With r2SCAN on HSE06 geometries, we obtain for O on As's site next to Si on Ga's site in zinc-blende GaAs in F-43m (charge +1, spin 1/2, about C1 symmetry, nucleus: As with 4 Ga at 2.44 to 2.45 Å, 2.45 Å from the atom with the most spin) (remark: this charge is never the stable one) a quadrupole coupling eQVzz/h of ⁷⁵As of 19.8 MHz and a net spin on the atom (in its Voronoi cell) of 0.066 electrons. With r2SCAN, we obtain for diffusion of the Ge(B)-V(B) complex in cubic BAs (path: the lowest for long-range travel, charge -2) (remark: a rival form or path lies close; not checked against measurements) a migration barrier at a hydrostatic volume change of -1.5% of 3.855 eV, a migration barrier at a hydrostatic volume change of +1.5% of 3.776 eV, a migration barrier at -2% biaxial strain in the (001) plane in the most favourable orientation of 3.694 eV, a migration barrier at +2% biaxial strain in the (001) plane in the most favourable orientation of 3.553 eV, a migration barrier at -1% strain under uniaxial stress along [110] in the most favourable orientation of 3.775 eV and a migration barrier at +1% strain under uniaxial stress along [110] in the most favourable orientation of 3.761 eV. With PBEsol ΔSCF on r2SCAN geometries, we obtain for Sr on Hf's site next to Ti on Hf's site in monoclinic HfO2 in P21/c (charge -2, atom: Sr with 7 O at 2.28 to 2.50 Å, part of the defect) (remark: such values missed their lab check, which had only other elements) a core-level Sr 3d binding-energy shift (relative to Sr on Hf's site at charge -2) of 0.32 eV. Calculations on an In atom (bonded to 4 O and 1 H; to 5 O without the defect; 2.21 Å from the defect) at an O vacancy holding one H (charge +1; as H on metal; the missing O was bonded to 4 In and 1 Zn; nearest metals Zn at 2.1 Å, In at 2.3 Å, In at 2.3 Å, In at 2.5 Å and In at 2.7 Å) in a-In-Zn-O (cation ratio In:Zn = 2:1) with r2SCAN (remark: not checked against measurements; a learned potential made the glass; without the cell's charged background, about 0.2 eV higher per unit of positive charge; with the core hole its sign may differ) yield an initial-state In 1s binding-energy shift (relative to its element's mean in the defect-free film) of 0.38 eV and an initial-state In 1s binding-energy shift (relative to the same atom without the defect) of 0.28 eV. Calculations on the aqueous half-reaction [WO2Cl2(OH)2]²⁻ + H⁺ + e⁻ ⇌ [WOCl2(OH)3]²⁻ with r2SCAN-D4/SMD//B3LYP-D4 with no outer waters (remark: the same calculation in ωB97M-V/SMD missed its lab check; the method's mean absolute error on like measurements is 0.26 V) yield a standard reduction potential vs SHE of -0.82 V. Calculations on OsHfP in No. 189 with r2SCAN+SOC (remark: not checked against measurements; the lattice has imaginary phonons at 295 K in one or more functionals) yield a ballistic conductance per area (across the (0001) plane) of 0.595 ×10¹⁵ S/m², a ballistic conductance per area (across the (10-10) plane) of 0.250 ×10¹⁵ S/m², a ballistic conductance per area (across the (11-20) plane) of 0.244 ×10¹⁵ S/m², a ballistic conductance per area (across the (10-11) plane) of 0.517 ×10¹⁵ S/m² and a ballistic conductance per area (mean over all planes) of 0.397 ×10¹⁵ S/m². Calculations on gaseous MoCl(CO) (name: carbonylchloromolybdenum) with binary-encounter-Bethe (BEB) theory on G0W0 levels//ωB97X-D3(BJ) (remark: not checked against measurements) yield a peak total electron-impact ionization cross section of 12.6 Å² and an electron energy at the peak of the ionization cross section of 70 eV. Calculations on an individual Zr atom on the (111) surface of Pd with RPBE (remark: the same calculation in r2SCAN+rVV10 missed its lab check on barriers; the slab's magnetism may be an artefact) yield a hopping diffusion barrier in the easiest direction of 0.098 eV. With PBEsol on HSE06 geometries, we obtain for a Ga dangling bond (backed by three N) (charge +1; 0.7 Å into the Al0.25Ga0.75N from the interface at the metal face (0001) of Al0.25Ga0.75N; nearest its centre are Ga at 0.0 Å, N at 1.9 Å and N at 1.9 Å) in a stack of SiO2 on the polar faces of Al0.25Ga0.75N (remark: atoms' shifts narrowly missed their lab check; one small model of the interface) an initial-state Ga 2p binding-energy shift caused by the defect (one atom 3.3 Å from the defect's centre) of 0.45 eV, an initial-state Si 2p binding-energy shift caused by the defect (one atom 3.3 Å from the defect's centre) of 0.88 eV, an initial-state Ga 2p binding-energy shift caused by the defect (one atom 3.4 Å from the defect's centre, the lower in value of 2 sorts there) of 0.32 eV, an initial-state Ga 2p binding-energy shift caused by the defect (one atom 3.4 Å from the defect's centre, the higher in value of 2 sorts there) of 0.46 eV and an initial-state O 1s binding-energy shift caused by the defect (one atom 3.6 Å from the defect's centre) of 0.59 eV. With RPBE//rev-vdW-DF2, we obtain for the reaction 5 Ti(CH3)2Cp2(g) + 12 SiHCl3(g) → Ti5Si3(s) + 9 SiCl4(g) + 10 CpH(g) + 5 C2H4(g) + 6 H2(g) (remark: this method missed its lab check, putting depositions too far uphill) an electronic reaction energy of 5.40 eV, a reaction free energy with each gas at 1 bar (200 °C) of -3.54 eV, a reaction free energy with each gas at 1 bar (300 °C) of -5.23 eV and a reaction free energy with each gas at 1 bar (400 °C) of -6.89 eV. Calculations on RuCp2 adsorbed on α-quartz SiO2(0001) with 9.7 F per nm² (coverage 0.70 per nm², intact) with r2SCAN+rVV10 yield a net Bader charge on the adsorbate of 0.03 e and a vacuum level shift on adsorption of -0.09 eV. Calculations on a recoil event initiated on the tellurium sublattice of Sb2Te3 (tetradymite structure, PKA bonded to 6 Sb, 140-atom supercell at 0 K, r2SCAN+rVV10 lattice, recoil about 3° off a bond axis, pointing toward that neighbour, 3° from the nearest bond direction, 132° from the c axis, impact parameter 0.2 Å with the Sb atom 3.2 Å ahead) with r2SCAN molecular dynamics (remark: not checked against measurements; from the kinematics of one head-on collision with a free atom) yield a minimum H ion energy to give the threshold recoil (for any lasting damage) of 279 eV, a minimum He ion energy to give the threshold recoil (for any lasting damage) of 73.7 eV, a minimum B ion energy to give the threshold recoil (for any lasting damage) of 30.2 eV, a minimum F ion energy to give the threshold recoil (for any lasting damage) of 19.3 eV, a minimum Ar ion energy to give the threshold recoil (for any lasting damage) of 12.0 eV and a minimum As ion energy to give the threshold recoil (for any lasting damage) of 9.32 eV. With LAK on r2SCAN geometries, we obtain for a Zn atom (bonded to 4 O; 3.71 Å from the defect) at an O vacancy with one H 2.4 Å away (charge -1; as H on metal; the missing O was bonded to 2 In, 1 Ga and 1 Zn; the metals nearest to the vacant site are In at 1.5 Å, In at 1.8 Å, Zn at 2.6 Å, Ga at 2.9 Å and Zn at 3.7 Å) in amorphous In-Ga-Zn oxide (In:Ga:Zn = 5:1:3) (remark: such values missed their lab check; a learned potential made the glass; it may ionize in a larger cell; metals trap two of the electrons, and in HSE06 such forms are almost never as stable as charge +1) a quadrupole coupling C_Q of ⁶⁷Zn of -12.8 MHz. With HISS, we obtain for defect complex of an oxygen vacancy and an added hydrogen atom near the a-ZrO2/a-SiO2 heterointerface (at a depth of 1.2 Å in amorphous ZrO2 from interface 1) (remark: one site in one model; the passivant doesn't stay bonded at the defect; includes a wider rearrangement of the stack; an unsure charge correction; its depth differs with its charge; the same calculation in HSE06 missed its lab check) a transition level above valence band of amorphous ZrO2 (+3/+1) of 4.29 eV. Calculations on AlH(CH3)* on RuAl(100) (Al-terminated) with 5.6 Cl per nm² pre-adsorbed (A = 1.07 nm²) with RPBE//rev-vdW-DF2 (remark: the same calculation in rev-vdW-DF2 missed its lab check on clean surfaces; the search may have missed a lower arrangement of the layer) yield a formation energy (against Al(s) and CH4(g)) of -0.07 eV and a change in adsorption energy from the clean surface (positive if weaker) of -0.61 eV. Calculations on the band of the antisymmetric deformation of SiH3 bonded to Ge (mixed with the antisymmetric deformation of SiH3 bonded to Si; 2 modes per cell) at the reacting site after the step Si2H6(g) → SiH3* + SiH3* (at two bonded surface atoms (bare Si and bare Ge)) on otherwise H-covered Si(110) (1.3 nm² cell) with r2SCAN+rVV10 (remark: the product may have lower forms) yield a share of the named motion in the band of 54 %. Calculations on the 12-cation-layer free-standing (100) slab of α-PbO2-structured GeO2 (Pbcn) (pristine surface, indexed using lattice parameters 4.3, 5.3 and 4.8 Å) with one-shot HSE06 on r2SCAN+rVV10 orbitals and geometries (remark: not checked against measurements) yield a surface energy (mean of both faces) of 1.64 J/m², an energy relative to the bulk rutile (P42/mnm) phase of 332.0 meV per cation and an energy of the crystal that it was cut from relative to the bulk rutile (P42/mnm) phase of 115 meV per cation. Calculations on As on Ga's site with added H near the interface of Al2O3 on cation-terminated In0.5Ga0.5As(001) (In0.5Ga0.5As side, 0.6 Å from interface 1, i.e. the upper (001) face of In0.5Ga0.5As with cation termination meeting Al2O3) with HSE06 (remark: one site in one model; one charge is only metastable; the passivant doesn't stay bonded at the defect; this method missed its lab check) yield a transition level above valence band of In0.5Ga0.5As (0/-1) of 1.07 eV. With r2SCAN with a full core hole, we obtain for an O atom (neighbours Ga at 1.87 Å (which has 4 O), Ga at 1.96 Å (5 O), Ga at 2.00 Å (4 O), Ga at 2.25 Å (5 O); 2.92 Å from the defect) at an O vacancy (charge +2; the missing O was bonded to 3 Ga; nearest metals Ga at 2.3 Å, Ga at 2.3 Å, Ga at 2.9 Å, Ga at 3.0 Å and Zn at 3.3 Å) in a-Ga-Zn-O (cation ratio Ga:Zn = 5:1) (broadening = 1 eV, energy calibrated to expt. ZnO peak) (remark: not checked against measurements; a learned potential made the glass; includes a lasting rearrangement of the glass) a peak cross-section of the O K-edge absorption (1st of 2 peaks) of 1.10 Mb and a peak cross-section of the O K-edge absorption (2nd of 2 peaks) of 0.78 Mb. Calculations on the elementary step H2* → 2 H* on the Al/Ni-terminated (110) surface of NiAl bearing 8.5 preadsorbed CH3 per nm² (A = 0.94 nm²) with harmonic transition-state theory on RPBE//rev-vdW-DF2 (remark: DFT didn't follow the whole path) yield a log10 of the forward rate constant in s⁻¹ (200 °C) of -2.4, a log10 of the forward rate constant in s⁻¹ (300 °C) of -0.3, a log10 of the forward rate constant in s⁻¹ (400 °C) of 1.3, a log10 of the backward rate constant in s⁻¹ (300 °C, per site at unit coverages) of 2.2 and a log10 of the reaction probability per collision from the gas (300 °C, if the layer doesn't block it) of -12.5. Calculations on wurtzite Al0.67Sc0.33N with Y on 16.7% of the cation sites ((0001) film at +2% biaxial strain, one quasi-random Al24Sc16Y8N48 cell, lowest unconstrained path found for polarization reversal in 48 formula units) with HSE06 on r2SCAN+rVV10 geometries yield a calculated band gap (at the transition state) of 2.95 eV. With ωB97M-V//ωB97X-D3(BJ), we obtain for the gas-phase dissociative electron attachment e⁻ + AlMe2(NC4H8) → AlMe2 + NC4H8⁻ (ligand: pyrrolidino) (remark: not checked against measurements) a thermochemical threshold energy at 0 K of 3.61 eV. With r2SCAN, we obtain for Ni at the Al Σ3 (112)[1-10] symmetric tilt GB (fcc) (one solute per 0.78 nm² of boundary area) (remark: this method missed its lab check; may depend on the cell's size) a segregation energy from a substitutional site in bulk Al (negative if bound) (most stable site) of -0.65 eV. With ωB97M-V/SMD//B3LYP-D4 with 12 explicit outer waters plus a DLPNO-CCSD(T) correction found without them, we obtain for the aqueous-phase displacement of H2O from the [Pd(H2O)4]²⁺ ion by I⁻ to form [PdI(H2O)3]⁺ (remark: the same calculation in ωB97M-V/SMD missed its lab check; the method's mean absolute error on like measurements is 2.3 log units; a structure keeps a stray imaginary mode) a log10 of the binding constant at 25 °C of 10.4.